Calculated properties

* tetragonal Nb$_{2}$Ru [P4/mmm]: r²SCAN mean atomic volume 16.5 Å3/atom